Computed values

gaseous WCl5(OSiMe3), name: pentachloro(trimethylsiloxo)tungsten
functional: G0W0@ωB97X-D3(BJ)//ωB97X-D3(BJ)
remark: not checked against measurements
binding energy of occupied level 19 counted down from the HOMO, degenerate levels counted once: 25.3 eV
binding energy of occupied level 20 counted down from the HOMO, degenerate levels counted once: 30.8 eV

gaseous Sb(NMe2)2, name: bis(dimethylamido)antimony
functional: G0W0@ωB97X-D3(BJ)//ωB97X-D3(BJ)
remark: not checked against measurements
binding energy of occupied level 19 counted down from the HOMO, degenerate levels counted once: 20.5 eV
binding energy of occupied level 20 counted down from the HOMO, degenerate levels counted once: 22.8 eV
binding energy of occupied level 21 counted down from the HOMO, degenerate levels counted once: 27.3 eV

gaseous Y(NEtMe)2(OH), name: bis(ethylmethylamido)(hydroxo)yttrium
functional: G0W0@ωB97X-D3(BJ)//ωB97X-D3(BJ)
remark: not checked against measurements
binding energy of occupied level 19 counted down from the HOMO, degenerate levels counted once: 28.2 eV
binding energy of occupied level 20 counted down from the HOMO, degenerate levels counted once: 31.6 eV

gaseous SnCl2(OiPr), name: dichloro(isopropoxo)tin
functional: G0W0@ωB97X-D3(BJ)//ωB97X-D3(BJ)
remark: not checked against measurements
binding energy of occupied level 19 counted down from the HOMO, degenerate levels counted once: 15.9 eV
binding energy of occupied level 20 counted down from the HOMO, degenerate levels counted once: 17.2 eV
binding energy of occupied level 21 counted down from the HOMO, degenerate levels counted once: 19.6 eV
binding energy of occupied level 22 counted down from the HOMO, degenerate levels counted once: 22.8 eV
binding energy of occupied level 23 counted down from the HOMO, degenerate levels counted once: 24.7 eV
binding energy of occupied level 24 counted down from the HOMO, degenerate levels counted once: 24.7 eV

gaseous YCl3(thf), name: trichloro(tetrahydrofuran)yttrium
functional: G0W0@ωB97X-D3(BJ)//ωB97X-D3(BJ)
remark: not checked against measurements
binding energy of occupied level 19 counted down from the HOMO, degenerate levels counted once: 26.4 eV
binding energy of occupied level 20 counted down from the HOMO, degenerate levels counted once: 32.6 eV
binding energy of occupied level 21 counted down from the HOMO, degenerate levels counted once: 32.9 eV
binding energy of occupied level 22 counted down from the HOMO, degenerate levels counted once: 34.2 eV

gaseous Rh(EtCp), name: (ethylcyclopentadienyl)rhodium
functional: G0W0@ωB97X-D3(BJ)//ωB97X-D3(BJ)
remark: not checked against measurements
binding energy of occupied level 19 counted down from the HOMO, degenerate levels counted once: 17.7 eV
binding energy of occupied level 20 counted down from the HOMO, degenerate levels counted once: 20.2 eV
binding energy of occupied level 21 counted down from the HOMO, degenerate levels counted once: 22.0 eV
binding energy of occupied level 22 counted down from the HOMO, degenerate levels counted once: 24.5 eV
binding energy of occupied level 23 counted down from the HOMO, degenerate levels counted once: 26.5 eV

gaseous TaF4(SMe), name: tetrafluoro(methanethiolato)tantalum
functional: G0W0@ωB97X-D3(BJ)//ωB97X-D3(BJ)
remark: not checked against measurements
binding energy of occupied level 19 counted down from the HOMO, degenerate levels counted once: 36.1 eV
binding energy of occupied level 20 counted down from the HOMO, degenerate levels counted once: 36.9 eV

gaseous RhOBr2, name: dibromooxorhodium
functional: G0W0@ωB97X-D3(BJ)//ωB97X-D3(BJ)
remark: not checked against measurements
binding energy of occupied level 19 counted down from the HOMO, degenerate levels counted once: 16.4 eV
binding energy of occupied level 20 counted down from the HOMO, degenerate levels counted once: 24.4 eV
binding energy of occupied level 21 counted down from the HOMO, degenerate levels counted once: 29.7 eV
binding energy of occupied level 22 counted down from the HOMO, degenerate levels counted once: 30.7 eV